First-principles data

According to HSE06, V4GaSi (P4/mmm) has a formation energy of -0.42 eV per atom.
At the PET-MAD-S 1.6 (machine-learned potential) level, In2BAlSb4 (Pm) shows a formation energy of 0.08 eV per atom.
According to HSE06, AlAu2Ca (R-3m) (remark: doubtful: it includes the strain energy of another functional's geometry) has a formation energy of -0.62 eV per atom.
At the OFR2 level, Mo2Ta (Cmcm) shows a formation energy of -0.16 eV per atom.
At the HSE06 level, MgScZr (P3m1) shows a formation energy of 0.01 eV per atom.
According to vdW-DF-cx, Zn3Zr (P63/mmc) (remark: doubtful: it includes the strain energy of another functional's geometry) has a formation energy of -0.31 eV per atom.
At the PBEsol level, AlGa3NSb3 (Cm) shows a formation energy of -0.04 eV per atom.
At the optB88-vdW level, MgCd2Se3 (Cc) (remark: doubtful: it includes the strain energy of another functional's geometry) shows a formation energy of -0.84 eV per atom.
According to HSE06, MgPd5 (P-62m) (remark: doubtful: it includes the strain energy of another functional's geometry) has a formation energy of -0.41 eV per atom.
According to r2SCAN+SOC, In2NSb (Pmc21) (remark: doubtful: it includes the strain energy of another functional's geometry) has a formation energy of 0.07 eV per atom.
According to LDA, Ag2GeS3 (Cc) (remark: doubtful: it includes the strain energy of another functional's geometry) has a formation energy of -0.24 eV per atom. Experiment gives Ag2GeS3 (Cmc21) a formation enthalpy of -198 kJ/mol (298 K, EMF).
At the HSE06 level, Nb3C2P (P63/mmc) shows a formation energy of -0.82 eV per atom.
At the PBEsol level, SnZnNa2Cl6 (R3) shows a formation energy of -1.37 eV per atom.
According to SevenNet-0 (machine-learned potential), Mg2KBO3Br2 (R32) has a formation energy of -2.33 eV per atom.
According to PBEsol, NiMn2Si (P4/mmm) has a formation energy of -0.32 eV per atom.
According to r²SCAN, ScGa2AsS3 (Cm) has a formation energy of -1.01 eV per atom.
At the r²SCAN level, Ru3HfTaTi (P3m1) shows a formation energy of -0.68 eV per atom.
According to r²SCAN, CdSr2P2 (Cmc21) has a formation energy of -1.10 eV per atom.
At the PBEsol level, CdLiFrTeSe (C2221) shows a formation energy of -0.94 eV per atom.
According to r2SCAN+D3(BJ), ZnInMg5 (P4/mmm) has a formation energy of -0.03 eV per atom.
According to rev-vdW-DF2, BaZnSnSi2 (I-4m2) has a formation energy of -0.13 eV per atom.
At the MACE-MPA-0 (machine-learned potential) level, TiNb2Co (Imm2) shows a formation energy of -0.05 eV per atom.
At the rev-vdW-DF2 level, Ga2VTi3N2 (P3m1) (remark: doubtful: it includes the strain energy of another functional's geometry) shows a formation energy of -1.22 eV per atom.
At the vdW-DF2 level, InCu2Sr2Si (P4mm) shows a formation energy of -0.27 eV per atom.
At the rev-vdW-DF2 level, ordered K3CuI0.5Br1.5 (C2) (remark: doubtful: it includes the strain energy of another functional's geometry) shows a formation energy of -1.11 eV per atom.
According to PBEsol, In4SbBi3 (P-43m) has a formation energy of 0.03 eV per atom.
At the PBEsol level, B4NPAs2 (P-4m2) shows a formation energy of -0.04 eV per atom.
At the MACE-MPA-0 (machine-learned potential) level, RuRb4O4 (C2/m) shows a formation energy of -1.30 eV per atom.
At the r²SCAN level, InTmGd (P63/mmc) shows a formation energy of -0.44 eV per atom.
According to r2SCAN+D3(BJ), ZnGaYLa (F-43m) has a formation energy of -0.52 eV per atom.
At the MS2 level, MgHgS2 (P3m1) (remark: doubtful: it includes the strain energy of another functional's geometry) shows a formation energy of -0.83 eV per atom.
At the r2SCAN+D3(BJ)-ATM level, AgBa2NaBr6 (R3) (remark: doubtful: it includes the strain energy of another functional's geometry) shows a formation energy of -2.08 eV per atom.